Simulation summary

Crystal	Case	Functional	Remark	Result
the gas-phase abstraction GeCl4 + SiCl3 → GeCl3 + SiCl4	-	transition-state theory with Eckart tunneling on r2SCAN-D4//ωB97X-D3(BJ)	-	log10(k$_{∞}$/cm³ molecule⁻¹ s⁻¹) at 100 °C -14.9; log10(k$_{∞}$/cm³ molecule⁻¹ s⁻¹) at 200 °C -14.7; log10(k$_{∞}$/cm³ molecule⁻¹ s⁻¹) at 300 °C -14.6; log10(k$_{∞}$/cm³ molecule⁻¹ s⁻¹) at 400 °C -14.5
electron-impact cracking of YFCl$_{2}$ gas to YCl$_{2}$⁺ + F + 2e⁻	-	ωB97M-V//ωB97X-D3(BJ)	not checked against measurements	thermochemical threshold at 0 K 13.39 eV
corundum (alumina)	Va$_{Al}$–C$_{Al}$ pair, charge +2, spin 2, about C1 symmetry, nucleus: O with 4 Al at 1.86 to 2.06 Å, 2.41 Å from the atom with the most spin	HSE06	the ground state is unsure	p-orbital spin population in the atom's PAW sphere 0.148 electrons
oxygen vacancy (V_O) in amorphous gallium zinc oxide with Ga:Zn = 5:1	N = 174 atoms, sample 1	r2SCAN + transition-state theory	a learned potential made the glass; not checked against measurements; corrected for the glass's own relaxation; a lower path may be missing	Arrhenius E$_{a}$ of defect diffusivity D, charge +2, 100–400 °C 1.91 eV; log10 of the diffusion pre-exponential factor D$_{0}$ in cm²/s, charge state +2, 100 to 400 °C -1.5
w-CoO(0001) with a bridging OH density of 5.7 × 10¹⁴ cm⁻² (Co native oxide model)	reaction O-H* + Hf(NMe2)4 → O-Hf(NMe2)3* + HNMe2 (Hf(NMe2)4 = tetrakis(dimethylamido)hafnium) at a full inhibitor layer of aniline (bound by aniline + OH* → C6H6N* + H2O; 3.6 per nm²), in-plane cell area 1.40 nm²	r2SCAN+rVV10	not checked against measurements	apparent activation energy relative to the separated reactants 0.27 eV; activation energy E$_{a}$ referenced to the adsorbed state 1.08 eV
amorphous oxide with a metal composition of In:Ga:Zn = 4:1:1	In atom (bonded to 6 O; 3.82 Å from the defect) at interstitial H (charge -1; as H on metal; nearest metals In at 1.8 Å, In at 2.0 Å, In at 2.9 Å, In at 3.0 Å and Ga at 3.0 Å)	HSE06 on r2SCAN geometries	such values missed their lab check, which had only other elements; a learned potential made the glass; usually not the lowest form at this charge	indium-115 quadrupolar coupling C_Q 284 MHz
R-type MoSe$_{2}$ homobilayer midway between the AbA BcB and AbA CaC registries	under -2% biaxial strain, stacking listed bottom to top, anions in uppercase	HSE06-D3(BJ) on r2SCAN+rVV10 geometries	not checked against measurements; sensitive to the layer spacing, which this method didn't relax	total energy relative to the AbA BcB configuration 24.71 meV per unit cell
amorphous Ga-Zn oxide (Ga:Zn = 1:2)	O atom (bonded to 1 Ga and 3 Zn; 3.72 Å from the defect) at interstitial H (charge -1; as H on metal; nearest metals Zn at 1.6 Å, Zn at 1.7 Å, Zn at 2.9 Å, Ga at 3.0 Å and Zn at 3.2 Å)	LAK on r2SCAN geometries	such values missed their lab check; a learned potential made the glass; usually not the lowest form at this charge	¹⁷O NMR quadrupolar coupling parameter C_Q -1.55 MHz
NaCl-type GaN with Dy substituting 16.7% of the cations	no applied stress, one SQS realization with cell contents Ga$_{40}$Dy$_{8}$N$_{48}$	r2SCAN+rVV10	-	effective coordination number of gallium 4.4; average bond length of Ga 2.036 Å; effective coordination number of dysprosium 5.7; average bond length of Dy 2.375 Å; effective coordination number of nitrogen 4.2; average bond length of N 2.061 Å
a-InGaZnO (In:Ga:Zn = 5:1:3) with one O atom replaced by Cl	averaged across sites, E$_{F}$ at the CBM, relative to half the Cl$_{2}$ and half the O$_{2}$ energies	DD-PBE0	a learned potential made the glass; not checked against measurements; some sites trap no further electrons	defect formation energy E^f[X^q] for q = +1 1.73 eV
gas-phase dissociative electron attachment e⁻ + W(CO)(NH3) → W(NH3)⁻ (as loosely held pieces) + CO	-	PBE0-D3(BJ)//ωB97X-D3(BJ)	not checked against measurements	thermochemical threshold at 0 K 1.54 eV
SiMe3(NHSiMe3) adsorbed on amorphous InGaZnO4 with 6.9 OH per nm²	0.86 intact molecules per nm²	r2SCAN+rVV10	one small patch, and a learned potential made the glass; the surface is metastable, as it has a lower form	slab deformation energy 0.15 eV; adsorbate deformation energy 0.11 eV; adsorbate-surface interaction energy relative to the deformed fragments -1.59 eV; nonlocal vdW term of the adsorption energy -0.62 eV
OH-terminated amorphous SiO$_{2}$ (4.1 OH nm⁻²)	band of the antisymmetric N-C stretch of CH3 bonded to N (mixed with the skeletal bend at Si bonded to C, two N and O; rock of CH3 bonded to N; one mode per cell) at the reacting site after the step O-H* + SiMe2(NMe2)2 → O-SiMe(NMe2)2* + CH4, 1.5 nm² per periodic cell	r2SCAN+rVV10	such values missed their lab check in r2SCAN+rVV10; one small patch, and a learned potential made the glass; the product may have lower forms	band position (harmonic approximation) 1200 cm^-1
O_i in a-In-Zn-O (In:Zn = 5:1)	at a site where it rests at charge 0 as a peroxide ion, with O bonded to In at 2.19 Å, In at 2.26 Å, In at 2.37 Å, and O bonded to In at 2.18 Å, Zn at 2.20 Å, In at 2.23 Å	HSE06	a learned potential made the glass; not checked against measurements, and a related check on crystals missed; a single hole may be bound too weakly; one site in one model; a lower form of another sort isn't counted	(-/0) charge transition level below the CBM 0.09 eV; (2-/-) charge transition level below the CBM 0.93 eV; (-/0) charge transition level above the VBM 1.80 eV; (2-/-) charge transition level above the VBM 0.96 eV
NiAl/AlN/NiAl stack in short circuit ((0001)-oriented wurtzite film, Al-terminated (001) electrodes)	thickness = 8 cation planes, misfit strain applied to the CsCl-type NiAl electrodes, abrupt interfaces and a single domain assumed	PBEsol with a finer k-mesh on r2SCAN+rVV10 geometries	the same calculation in r2SCAN+rVV10 missed its lab check; the electrode is strained by up to 6.0%; includes any change in the interface's bonding	n-type Schottky barrier for P away from the electrode relative to P toward it -0.85 eV
gaseous Hf(SiMe3)Cl3⁺	doublet, cation of: trichloro(trimethylsilyl)hafnium	ωB97X-D3(BJ)	-	Hirshfeld partial charge on hafnium 0.72 e; Hirshfeld charge on the trimethylsilyl ligand 0.56 e; Hirshfeld charge on each Cl atom -0.10 e; Hirshfeld spin population on the Hf atom 0.44; Hirshfeld spin population on the trimethylsilyl ligand 0.55; Hirshfeld N$_{α}$ − N$_{β}$ for each Cl atom 0.00
diamond cubic silicon	Mn$_{i}$–B$_{Si}$ pair, charge 0, spin 2, about Cs symmetry, nucleus: Si with 4 Si at 2.35 to 2.46 Å and 1 Mn at 2.46 Å, 2.46 Å from the atom with the most spin, mean of 2 alike	DD-PBE0 on HSE06 geometries	-	Voronoi spin population of the atom 0.081 electrons
gaseous HfMe	name: methylhafnium	binary-encounter-Bethe (BEB) theory on Hartree-Fock orbitals with an ωB97M-V threshold	not checked against measurements; its ionization threshold is unsure; Hartree-Fock's electronic state may differ from DFT's	total electron-impact ionization cross section at 50 eV 9.62 Å²; total electron-impact ionization cross section at 70 eV 9.42 Å²; total electron-impact ionization cross section at 100 eV 8.66 Å²; total electron-impact ionization cross section at 200 eV 6.43 Å²; total electron-impact ionization cross section at 500 eV 3.62 Å²; total electron-impact ionization cross section at 1000 eV 2.16 Å²
bare copper(111) versus amorphous SiO$_{2}$, OH coverage 4.1 nm⁻²	initial uptake of tetrakis(ethylmethylamido)hafnium after the inhibitor bis(dimethylamino)dimethylsilane (100 Pa; a full layer wherever it stays), precursor partial pressure 10 Pa	transition-state theory on r2SCAN+rVV10 (no better than guessing on published processes)	this method missed its lab check on sticking probabilities; first steps on ideal surfaces, not a film's selectivity; one patch of a glass that a learned potential made; the slab has a lower form; this approach missed its lab check on selectivity; uptake on Cu(111) may be too high; uptake on SiO2 is rough	log10 of the relative uptake rate on Cu(111) versus SiO$_{2}$ at 150 °C 13.4; log10 of the relative uptake rate on Cu(111) versus SiO$_{2}$ at 250 °C 13.1; log10 of the relative uptake rate on Cu(111) versus SiO$_{2}$ at 350 °C 12.9
Ca–Ga pair (neutral atoms, isolated)	lowest state found, referenced to the free atoms	scalar-relativistic Hartree-Fock	not checked against measurements	V(r = 0.5 Å) 1151.6 eV; V(r = 0.6 Å) 616.0 eV; V(r = 0.7 Å) 360.4 eV; V(r = 0.8 Å) 227.8 eV; V(r = 0.9 Å) 151.1 eV; V(r = 1 Å) 102.5 eV
gas-phase reaction InHBr2 → InBr2 + H	-	a collision-limit estimate on ωB97M(2)//PBE0-D3(BJ)	not checked against measurements	log10 of an upper bound on the high-pressure rate constant in s⁻¹ at 200 °C -14.1; log10 of an upper bound on the high-pressure rate constant in s⁻¹ at 300 °C -8.8; log10 of an upper bound on the high-pressure rate constant in s⁻¹ at 400 °C -5.0
Sb-doped polar orthorhombic Hf$_{0.5}$Zr$_{0.5}$O$_{2}$ (Pca2₁) with Sb on 12.5% of cation sites and charge-compensating vacancies on 3.12% of O sites	zero stress, one Hf$_{14}$Zr$_{14}$Sb$_{4}$O$_{62}$ SQS supercell, best unconstrained minimum-energy path found for switching 32 f.u.	HSE06 on r2SCAN+rVV10 geometries	not checked against measurements	ferroelectric switching barrier 31.9 meV per formula unit
PH$_{3}$/MgO(100) adsorption system with a bare substrate	0.71 intact molecules per nm²	r2SCAN+rVV10	-	shortest interfacial P-Mg bond, adsorbate P to substrate Mg 2.87 Å; largest Δr(P–H) upon adsorption -0.003 Å
one Al atom on suspended single-layer 1H-WSe$_{2}$ with a vacancy cluster of one W plus three nearest-neighbour Se atoms, cut from the top face	-	r2SCAN+rVV10	not checked against measurements; a trap on the path costs more to leave; from below, a trap on the path costs more to leave; leaving the opening costs more	E$_{b}$(top→bottom) through the sheet, referenced to the landing site 0.05 eV; crossing barrier from the lower face to the upper face, with the landed adatom as initial state 1.20 eV